DFT results

- (010) Na3Mn2SbO6 surface (space group C2/m, No. 12), NaMn termination above 2 O: r²SCAN+U surface relaxation Δz of the outer Mn atoms (relative to the slab center, outward positive) -0.20 Å, surface relaxation Δz of the outer Na atoms (relative to the slab center, outward positive) 0.01 Å
- NiTi0.25Mn0.75O3 (space group R-3, No. 148), random substitutional alloy: r²SCAN+U E_mix 8.5 meV per atom, ΔH_mix/[x(1 − x)] 0.227 eV per shared site, spin magnetisation per atom 0.05 Bohr magnetons per atom, ρ_calc 5.51 g/cm³, deviation from Vegard's law, (V − V_Vegard)/V_Vegard 0.0 %
- η-Mo3Fe3N, P as a dilute alloying solute: r2SCAN meta-GGA (remark: it replaces Fe) solution enthalpy at the solid solubility limit -0.24 eV, volume change ΔV -3.0 Å³ per solute atom
- (0001) Ti2Sn surface (space group P63/mmc, No. 194), half a layer of Ti termination above TiSn: r2SCAN meta-GGA specific surface energy 1.63 J m⁻²
- cubic GaAs, nearest-neighbor Si(Ga)–O(As) pair: HSE06 hybrid DFT E(+2/0) - E_VBM 0.60 eV, E_CBM - E(+2/0) 0.75 eV
- (110) rutile NbO2 surface (space group P42/mnm, No. 136), O termination above Nb2O2: r2SCAN meta-GGA specific surface energy 1.10 J m⁻²
- La3Pd5Si (space group Imma), (010) surface, ending in LaPdSi over 2 Pd and, on the other side, ending in 2 Pd over La: r2SCAN meta-GGA average surface energy 1.19 J m⁻², azimuthally averaged mean surface stress (tensile > 0) 1.3 N/m
- Ca3MoO6 (space group R-3, No. 148), Ca–Mo antisite pair, charge: 0: r2SCAN meta-GGA site-exchange energy for two neighboring atoms 3.60 eV
- Y2MgSe4 (space group Fd-3m), (110) surface, ending in half a plane of YSe2 over YMgSe2, from the bulk band edges: HSE06 hybrid DFT ionisation energy 6.48 eV
- LuBi3O6 (space group R-3), Pb on Bi's site, in the growth that favours it most: r²SCAN with HSE06 band edges (remark: further charges may be stable) E_f(q = -1, EF = E_VBM) 1.64 eV
- monoclinic HfO2 (space group P21/c, No. 14), nearest-neighbor H(i)–V(Hf) pair: r2SCAN meta-GGA (remark: the host may rearrange around v_Hf–H_i(-5); v_Hf–H_i(-5) may not be converged; v_Hf(-4) may not be converged) association energy ((V(Hf)-H(i))⁻⁵ from V(Hf)⁻⁴ + H(i)⁻¹, positive if bound) 0.08 eV
- B1 MgO, nearest-neighbor Li(Mg)–Li(Mg) pair: PBE0 association energy ((Li(Mg)-Li(Mg))⁰ from Li(Mg)⁰ + Li(Mg)⁰, positive if bound) 0.40 eV, association energy ((Li(Mg)-Li(Mg))⁻¹ from Li(Mg)⁻¹ + Li(Mg)⁰, positive if bound) 0.18 eV, association energy ((Li(Mg)-Li(Mg))⁻² from Li(Mg)⁻¹ + Li(Mg)⁻¹, positive if bound) -0.48 eV
- Rh2Zn11 (space group I-43m), neutral Zn vacancy, site 8c at 0.39 0.39 0.39, Zn-rich: r2SCAN meta-GGA formation enthalpy 1.06 eV
- (001) K2NaMnO4 surface (space group Fddd, No. 70), K termination above Na: r²SCAN+U mean tensile surface stress (τ11 + τ22)/2 0.0 N/m
- tetragonal LiBO2, Ge(B): r²SCAN with HSE06 band edges (remark: further charges may be stable) zero-phonon line for hole capture in charge state -1 5.88 eV, relaxation energy for hole capture in charge state -1 1.80 eV, average phonon energy for hole capture in charge state -1 86 meV, classical energy barrier for hole capture by multiphonon emission at charge -1 2.32 eV, emission peak energy for radiative hole capture in charge state -1 4.08 eV, photoluminescence linewidth at 300 K for recombination of a valence-band hole with the defect in charge state -1 0.96 eV
- Na2MgSi5O12 (space group P2/c, No. 13), F(O), at (x, y, z) = (0.19, 0.49, 0.9), Wyckoff 4g: HSE06 hybrid DFT E(+1/-1) - E_VBM 5.74 eV, E_CBM - E(+1/-1) 1.26 eV
- θ-Al2O3, diffusion of the Cl(O)-V(O) complex, 1+ charge state: RPA+ on HSE06's orbitals (remark: At the highest saddle the closed shell isn't the lowest electronic state; The program warned of gap_may_close; this method missed its lab check) [0 1 0] migration barrier 4.74 eV
- (001) β′-MoO3 surface, half a layer of O termination above Mo2O3, O, O, Mo2O3 and 4 O, from the bulk band edges: r2SCAN meta-GGA ionisation energy 8.18 eV; vs measured: MoO3 (Pnma): ionisation energy = 9.5 eV
- MnFeO(BO3) (space group Pnma, No. 62), (110)-oriented surface, half a layer of O termination above O, from the bulk band edges: HSE06 hybrid DFT ionisation energy 5.19 eV
- Ba2V2O7 (space group C2/m), (010) surface, ending in Ba over 2 O, from the bulk band edges: HSE06 hybrid DFT electron affinity (EA) 0.98 eV
- Ac2SiI2 (space group R-3m, No. 166): r²SCAN+rVV10 exfoliation energy per unit area 11.5 meV/Å², per-atom exfoliation energy 43 meV per atom, ionization potential of the 2D sheet 4.98 eV, monolayer electron affinity 4.35 eV
- TaOI2 (space group C2/m), N on O's site: r²SCAN+rVV10 with HSE06 band edges N_unpaired (q = 0) 1, N_unpaired (q = -1) 0.00
- (0001) AgIrSbO6 surface (space group P-31c, No. 163), Ag termination above 3 O and, on the other side, 3 O termination above IrSb: r2SCAN meta-GGA average surface energy 0.50 J m⁻², azimuthally averaged mean surface stress (tensile > 0) -1.0 N/m
- orthorhombic GeS (space group Pnma), Ge on S's site, in the growth that favours it most: r²SCAN+rVV10 with HSE06 band edges (remark: further charges may be stable) formation energy for EF in the middle of the band gap 1.67 eV